{"compound": "second transition state in the aqueous cleavage of the Sn-O bond of SnF3-OSi(OH)3 (a cluster model of a silicate of Sn) by HF2⁻", "system": "3 further explicit waters, etchant at 1 mol/L, a path on which the metal first binds the new group; at this point: Sn-F forms and H transfer", "method": "ωB97M-V/SMD//B3LYP-D4", "Wiberg index of the scissile Sn–O bond to the leaving group": 0.65, "net atomic charge of the tin centre from intrinsic atomic orbitals [e]": 2.15, "charge of the departing O atom in the intrinsic atomic orbital basis [e]": -1.03, "Sn-F WBO (bond being formed)": 0.04}
{"compound": "second transition state in the aqueous cleavage of the Sn-O bond of Sn(OH)3-OSi(OH)3 (a cluster model of a silicate of Sn) by HF2⁻", "system": "3 further explicit waters, etchant at 1 mol/L, a path on which the metal first binds the new group; at this point: Sn-F forms and 2 H transfers", "method": "ωB97M-V/SMD//B3LYP-D4", "Wiberg index of the scissile Sn–O bond to the leaving group": 0.48, "net atomic charge of the tin centre from intrinsic atomic orbitals [e]": 2.00, "charge of the departing O atom in the intrinsic atomic orbital basis [e]": -1.03, "Sn-F WBO (bond being formed)": 0.05}
{"compound": "first transition state in the aqueous cleavage of the Sn-O bond of Sn(OH)3-OIn(OH)2(H2O) (a cluster model of an oxide of In, Ga, Zn or Sn, such as IGZO or ITO) by HF2⁻", "system": "3 further explicit waters, etchant at 1 mol/L, a path on which the metal first binds the new group; at this point: Sn-F forms", "method": "ωB97M-V/SMD//B3LYP-D4", "Wiberg index of the scissile Sn–O bond to the leaving group": 0.40, "net atomic charge of the tin centre from intrinsic atomic orbitals [e]": 1.94, "charge of the departing O atom in the intrinsic atomic orbital basis [e]": -0.88, "Sn-F WBO (bond being formed)": 0.07}